## monoclinic Cd₂HgMg₃Te₆ [Cm], +3% uniaxial strain along [100], other dimensions held
r²SCAN results
directional harmonic mean hole mass ⟨1/mh*⟩⁻¹: 0.342 m₀
ΔE vs. the undeformed cell: 5.491 meV atom⁻¹
uniaxial stress σ (positive in tension): 1.732 GPa

## AgS2TaO7 [Cmcm], +1.6% biaxial strain in the (100) plane, other dimensions held
rev-vdW-DF2 results
directional harmonic mean hole mass ⟨1/mh*⟩⁻¹: 3.911 m₀
ΔE vs. the undeformed cell: 2.459 meV atom⁻¹
half-trace of the in-plane stress tensor (compression negative): 2.201 GPa

## hexagonal HI₂Y [P6₃/mmc]
LDA results
directional harmonic mean hole mass ⟨1/mh*⟩⁻¹: 1.588 m₀

## trigonal AuLaO₈SSe [P3m1]
PBEsol results
remark: doubtful
directional harmonic mean hole mass ⟨1/mh*⟩⁻¹: 4.812 m₀

## orthorhombic Ba₃SSe₂ [Immm], +4.5% shear strain between [001] and [100]
TASK results
directional harmonic mean hole mass ⟨1/mh*⟩⁻¹: 0.624 m₀

## W3S2Se4 [P3m1], +1.5% uniaxial strain along [11-20], other dimensions held
r2SCAN+rVV10 results
directional harmonic mean hole mass ⟨1/mh*⟩⁻¹: 0.850 m₀
ΔE vs. the undeformed cell: 2.863 meV atom⁻¹
uniaxial stress σ (positive in tension): 2.905 GPa

## orthorhombic HfO₅Y₂ [Cmcm], +1.2% biaxial strain in the (001) plane
r²SCAN results
directional harmonic mean hole mass ⟨1/mh*⟩⁻¹: 1.709 m₀
ΔE vs. the undeformed cell: 4.034 meV atom⁻¹
half-trace of the in-plane stress tensor (compression negative): 3.656 GPa

## 4H-CSi, +1.2% shear strain between [1-100] and [0001]
r²SCAN results
directional harmonic mean hole mass ⟨1/mh*⟩⁻¹: 0.684 m₀
ΔE vs. the undeformed cell: 0.803 meV atom⁻¹
shear stress τ: 2.076 GPa
observed: unstrained CSi (4H, P63mc): hole mass 1 m_e (density-of-states)